Simulation summary

Task: estimate the SCAN+rVV10 result for CdAlInO4 (space group Imma).
Answer: V/N 12.0 Å³/atom

Task: estimate the DFT (PBEsol) result for InHgTlBr3Cl3 (space group P1, #1) (remark: doubtful: two programs disagree under PBEsol).
Answer: maximum phonon frequency at Γ (simulation cell) 260.3 cm-1 and aggregate compressional wave velocity V_P 2.054 km s⁻¹

Task: estimate the DFT (PBEsol) result for CuBiSe2 (copper bismuth selenide) (space group Pnma, #62).
Answer: incompressibility 53 GPa

Q: What does HSE12s give for Ti2PtSi2 (titanium platinum silicide) (space group P4/mbm, #127)?
A: The average DOS within approximately ±0.4 eV of the Fermi level is 0.409 states/eV per atom.

Task: estimate the MS0 result for a neutral Zr-on-Pt antisite in Zr-Pt-Pd-In compound ZrPtPdIn (space group F-43m, #216) (relative to the pure elements, supercell of 32 atoms) (remark: doubtful: it includes the strain energy of another functional's geometry).
Answer: E_f 2.21 eV

Task: estimate the HSE06 hybrid DFT result for the Co-Pt-Mn compound Co4Pt3Mn2 (space group C2/m, #12).
Answer: average DOS within approximately ±0.4 eV of the Fermi level 0.318 states/eV per atom, near-E_F spin polarization -31.07 % and maximum atom-resolved spin moment 3.965 μ_B

Task: estimate the PET-OMat-S (machine-learned potential) result for SrIrCoB2 (strontium iridium cobalt boride) (space group I-4m2, #119).
Answer: G_H 62.63 GPa, Young's modulus E in the Hill approximation 155.6 GPa, C11 254.5 GPa, C12 89.57 GPa, C13 28.89 GPa and C33 151.1 GPa

Q: What does DFT (PBEsol) give for AuAg3Sb4Te4 (space group Cm, #8)?
A: The formation energy is 0.00 eV per atom.

Q: What does HSE12s+SOC give for a (11-20)-oriented CaAl2Si2-type Mg2BaAs2 surface (t_film = 8.9 Å)?
A: The computed electronic band gap is 1.84 eV.

Task: estimate the DFT (PBEsol) result for the Ti-Rh-Cu compound TiRhCu2 (space group P4/mmm, #123).
Answer: average DOS within approximately ±0.4 eV of the Fermi level 0.894 states/eV per atom

Q: What does vdW-DF-cx give for the Ag-Rh-Pt compound AgRh3Pt5 (space group Fmm2, #42)?
A: The average DOS within approximately ±0.4 eV of the Fermi level is 1.615 states/eV per atom.

Task: estimate the HSE06 hybrid DFT result for Nb replacing Ta (site 1 of 3) in TiTaC2 (titanium tantalum carbide) (space group P4mm, #99) (1 in every 12 substituted).
Answer: energy of substitution 0.17 eV

Q: What does PET-OMat-S (machine-learned potential) give for W replacing Ta in TaNi9Sb2 (tantalum nickel antimonide) (space group P4/mmm, #123) (1 in every 4 substituted)?
A: The energy of substitution is 1.42 eV.

Task: estimate the rVV10 result for Ta replacing Ca in davemaoite (CaSiO3) (space group Pm-3m, #221) (1 in every 8 substituted) (remark: doubtful: it includes the strain energy of another functional's geometry).
Answer: energy of substitution 9.58 eV

Q: What does HISS give for the (110) surface of MgHgTe2 (magnesium mercury telluride) (space group I-42d, #122) (t_film = 11.4 Å)?
A: The electron affinity χ is 3.68 eV.

Q: What does r2SCAN meta-GGA give for NbV3O8 (niobium vanadium oxide) (space group Pm, #6) (remark: doubtful: the cell and its end members may not have kept one structure)?
A: The formation energy referenced to the Pnma phases of VO2 and NbO2 is -64.12 meV per atom.

Task: estimate the DFT-LDA result for the (010) surface of CaAgGe2 (calcium silver germanide) (space group Pnma, #62) (t_film = 10.8 Å) (remark: doubtful: it includes the strain energy of another functional's geometry).
Answer: surface energy σ 1.11 J/m2

Q: What does SCAN give for a neutral Si vacancy in Cr6InSi (space group Pm-3) (32-atom cell)?
A: The average DOS within approximately ±0.4 eV of the Fermi level is 0.699 states/eV per atom.

Task: estimate the HSE12 result for the (11-20) surface of Sr-Ca-Zn-Ga compound SrCa2Zn2Ga2 (space group R-3m, #166) (t_film = 6.7 Å).
Answer: average DOS within approximately ±0.2 eV of the Fermi level 0.574 states/eV per atom

Q: What does HSE06 hybrid DFT give for a (11-20)-oriented B2PSb surface (space group R3m, #160) (t_film = 8.6 Å)?
A: The computed electronic band gap is 0.87 eV.

Task: estimate the HSE06 hybrid DFT result for Nb3Mo3Si2 (niobium molybdenum silicide) (space group R32, #155).
Answer: computed electronic band gap 0.00 eV

Q: What does optB88-vdW give for Hg replacing Zn in Hf4ZnGaN2 (hafnium zinc gallium nitride) (space group P-6m2, #187) (1 in every 4 substituted) (remark: doubtful: it includes the strain energy of another functional's geometry)?
A: The energy of substitution is 0.05 eV.

Q: What does r2SCAN meta-GGA give for C substituting for N (site 4 of 5) in Sc3GaAlN5 (space group R3m) (1 in 20)?
A: The energy of substitution is 3.87 eV.

Q: What does HSE06 hybrid DFT give for a (110)-oriented pyrite-type GeN2 surface (space group Pa-3, #205) (t_film = 8.3 Å)?
A: The computed electronic band gap is 0.00 eV.